Crystal & Space group & System & Theory & Remark & Result & experiment \\
\hline
O2 as a molecular interstitial in an amorphous oxide with cation composition In:Zn = 1:3 & - & adjacent to a void, where the 0 charge state is a spin-triplet O2 molecule with one O coordinated to no cation and the other to Zn at 2.47 Å, Fermi energy at the conduction band edge, with respect to gaseous O2 & HSE06 (relaxed in HSE06) & a learned potential made the glass; not checked against measurements, and a related check on crystals missed; without dispersion; one site in one model & formation energy (charge 0) 1.24 eV; formation energy (charge -1) 0.72 eV & - \\
nickel monosilicide & Pnma & (1 0 1) slab, outer planes as cut: Ni/Ni/Ni/Ni at depths of 0.0/0.1/1.4/1.5 Å, axes: 5.2 × 3.4 × 5.6 Å & r2SCAN+rVV10//rev-vdW-DF2 & not checked against measurements & work function 4.00 eV & NiSi (Pnma): work function = 4.84 eV (approximate value) \\
N-decorated O vacancy near the interface of amorphous Al2O3 on amorphous InGaZnO4 & - & at a depth of 2.0 Å in amorphous Al2O3 from interface 1 & HSE06 hybrid DFT & one site in one model & net spin moment (charge state +2) 1 μB; length of the N atom's shortest bond, to O (charge state +2) 1.336 Å; intrinsic atomic orbital (IAO) charge of the N atom (charge state +2) -0.37 e; largest Hirshfeld spin of one atom, on N (charge state +2) 0.58 μB & - \\
copper & Fm-3m & unsupported (100) film with a thickness of 3.93 nm, made, thickness of 22 atomic planes & r2SCAN meta-GGA & this method missed its lab check on elements' work functions & work function 4.53 eV & - \\
non-crystalline InGaZnO4 formed by cooling at 270 kelvin per picosecond & - & O atom (bonded to 2 Ga and 1 Zn at 1.88 to 2.00 Å), pristine structure from quench run 7 & HSE06 on r2SCAN geometries & such values missed their lab check; a learned potential made the glass & quadrupole coupling C_Q of ¹⁷O 5.10 MHz & - \\
tungsten disilicide & I4/mmm & Ag_Si center, rich conditions defined by equilibrium with the elemental solids or by vacancy formation energies falling to zero, other intermetallic or compound phases disregarded & PBEsol on r2SCAN geometries & not checked against measurements; may not be converged with the cell's size & solution energy (W-rich, Ag from bulk Ag) 2.03 eV; solution energy (Si-rich, Ag from bulk Ag) 2.70 eV & - \\
gallium arsenide & - & Sb_Ga center, atoms exchanged with reservoirs of the pure elements & HSE06 hybrid DFT & not checked against measurements & formation energy with Fermi level in mid gap 2.46 eV; most stable charge with Fermi level in mid gap 2 e; formation energy with Fermi level at valence band top (charge +2) 1.10 eV; formation energy with Fermi level at valence band top (charge +1) 1.88 eV; formation energy with Fermi level at valence band top (charge 0) 3.00 eV & - \\
an isolated pair of neutral K and Lu atoms & - & lowest electronic state found, head-on collision, by centre-of-mass energy & scalar-relativistic r2SCAN & not checked against measurements & distance of closest approach (at 1 eV) 2.437 Å; distance of closest approach (at 3 eV) 2.107 Å; distance of closest approach (at 10 eV) 1.730 Å; distance of closest approach (at 30 eV) 1.403 Å; distance of closest approach (at 100 eV) 1.081 Å; distance of closest approach (at 300 eV) 0.831 Å & - \\
substitutional Cl at the Ta site 4.2 Å below the Si-terminated TaSi2(10-12) surface & - & Cl moves off-site on relaxation & rev-vdW-DF2 & - & height of Cl above the clean surface's top atoms -3.47 Å; displacement of Cl from the lattice site 0.96 Å; distance from Cl to the nearest Si 2.42 Å; distance from Cl to the nearest Ta 2.50 Å; Bader charge of Cl -0.79 e; largest displacement of a host atom 0.82 Å & - \\
BF3 adsorbed on silicon (100)-(2×1) terminated with one F per dimer atom & - & molecular adsorption, coverage 0.85 nm⁻² & rev-vdW-DF2//r2SCAN+rVV10 & not checked against measurements & adsorption energy (negative if bound) -0.25 eV & - \\
CH2CO adsorbed on Mo(321) & - & - & rev-vdW-DF2 & - & zero-point energy change on adsorption 0.02 eV; net Bader charge on the adsorbate -1.36 e; work function change on adsorption (one adsorbate per 1.11 nm²) 0.12 eV; highest harmonic wavenumber of the adsorbate 2666 cm-1 & - \\
non-crystalline SiO2 with 1 mol of OH per 6 mol of Si (simulation cell Si36O75H6) & - & one He atom, transition state at a single cell's bottleneck: centre to nearest atom of the empty glass 2.19 Å, ring composition 7 Si and 7 O, shortest guest–glass separation He···O 2.42 Å & r2SCAN+rVV10 & the glass is a bond-switching model & harmonic wavenumber of the guest with the glass held still (highest mode) 410 cm-1; harmonic wavenumber of the guest with the glass held still (2nd highest mode) 180 cm-1 & - \\
bare Si0.5Ge0.5(100), with buckled dimers (p(2×2)) & - & reaction SiH4 → SiH3* + H*, 1.22 nm² cell & r2SCAN+rVV10 & this method missed its lab check on barriers; a lower path may exist; one random arrangement of the alloy & activation barrier (from the adsorbed state) 0.40 eV; transition-state energy (relative to the separated reactants) -0.04 eV & - \\
hydroxylated (101) face of α-cristobalite SiO2 with 4.9 OH nm⁻² present as single silanols & - & band of the O-H stretch of weakly hydrogen-bonded OH bonded to Si (one mode per cell) at the reacting site before the step O-H* + SiH2I2 → O-SiH2I* + HI, slab model with a cell area of 1.6 nm² & r2SCAN+rVV10 & such values missed their lab check in r2SCAN+rVV10; rough for a hydrogen-bonded group & anharmonic wavenumber (Morse estimate) 3500 cm-1 & - \\
tetragonal (P42/nmc) Hf0.5Zr0.5O2 with Y on 6.25% of the cation sites and compensating vacancies on 1.56% of the O sites & - & clamped to the polar phase's (001) plane at +2% biaxial strain, in its own lowest orientation, one quasi-random Hf15Zr15Y2O63 cell & r2SCAN+rVV10 & not checked against measurements; the tetragonal cell is distorted, and is tetragonal only on average & shortest edge of the pseudocubic cell 5.152 Å; middle edge of the pseudocubic cell 5.156 Å; longest edge of the pseudocubic cell 5.368 Å & - \\
gaseous NbOCl2⁻ & - & triplet, anion of: dichlorooxoniobium & B2GP-PLYP-D3(BJ)//ωB97X-D3(BJ) & the singlet is spin-contaminated, so the true gap may differ much; a ground state's spin is unsure & electronic energy of the singlet relative to the triplet 0.13 eV & - \\
clean W(110) surface & - & surface W atom (bonded to 10 W, and to C and W of the adsorbate; 0.2 Å above the adsorbate-free surface's top heavy atom; one of 3 alike) beside reacted W(CO)6 (split into C5O5W (on W) and CO (on W)), surface coverage 0.88 nm⁻² & PBEsol ΔSCF on r2SCAN+rVV10 geometries & its lab check passed, but had no case like this; other products may be lower & core-level W 4f7/2 binding energy (from the Fermi level, calibrated to one measured line) 31.32 eV; core-level W 4f7/2 binding-energy shift (relative to the substrate's own line) -0.07 eV & - \\
the gas-phase ion-pair formation e⁻ + CF3CHO → CF3⁻ + HCO⁺ + e⁻ & - & parent molecule: trifluoroacetaldehyde & ωB97M-V//ωB97X-D3(BJ) & not checked against measurements & thermochemical threshold energy at 0 K 9.91 eV & - \\
clean RuAl(110) & - & Si atom (bonded to O and 3 C) of intact adsorbed SiMe3(OH), surface coverage 1.00 nm⁻² & r2SCAN+rVV10 & - & bond length Si-O 1.69 Å; bond length Si-C 1.86 Å; height above the adsorbate-free surface's top heavy atom 3.6 Å & - \\
zircon-type hafnium silicate & - & Va_O center, charge -1, spin 1/2, about Cs symmetry, nucleus: O with 1 Si at 1.63 Å and 2 Hf at 2.11 to 2.22 Å, 2.22 Å from the atom with the most spin & r2SCAN on HSE06 geometries & this charge is never the stable one; in a test radical the isotropic part was over 25% off the all-electron value & isotropic ¹⁷O hyperfine coupling a -16.1 MHz; axial ¹⁷O hyperfine coupling b (A∥ = a + 2b) -2.45 MHz & - \\
wurtzite GaN alloyed with La at 33.3% of the cation sites & - & (0001)-oriented film at -2% biaxial strain, single Ga32La16N48 special quasirandom structure & r2SCAN+rVV10 & not checked against measurements & static permittivity perpendicular to c (at fixed strain) 17.30; static permittivity along c (at fixed strain) 19.23 & - \\
initially clean Au(100) after adsorption of 0.7 Br atoms per nm² & - & removal of one surface atom as AuBr(g), in-plane supercell area: 1.34 nm2 & r2SCAN+rVV10 & not checked against measurements; an upper bound & removal energy (at the easiest site found, with any ligands taken from the surface) 4.02 eV & - \\
amorphous Ga2O3 & - & Ga atom (with a share of the trapped electrons; neighbours O at 1.92, 1.97, 2.00 and 2.10 Å; nearest metal Ga at 2.43 Å; 5.37 Å from the defect) at interstitial H (charge -1; as a hydroxyl; nearest metals Ga at 2.4 Å, Ga at 2.4 Å, Ga at 2.5 Å, Ga at 2.8 Å and Ga at 3.2 Å) & LAK on r2SCAN geometries & such values missed their lab check; a learned potential made the glass; metals trap two of the electrons, and in HSE06 such forms are almost never as stable as charge +1; includes a lasting rearrangement of the glass; the sign means little, as η is near 1 & quadrupole coupling C_Q of ⁷¹Ga -22.7 MHz; field-gradient asymmetry η 0.93 & - \\
Co at the coincidence interface of Rh(111) with Si-terminated 3C-SiC(111) & - & one solute atom per 0.75 nm², matched at 4:3 surface cells, rotated by 30°, SiC strained by 0.7% and 0.7% & RPBE & not checked against measurements; an idealized interface, with no sites tried inside the SiC & segregation energy from a substitutional site in bulk Rh (negative if bound) (most stable site) -0.01 eV & - \\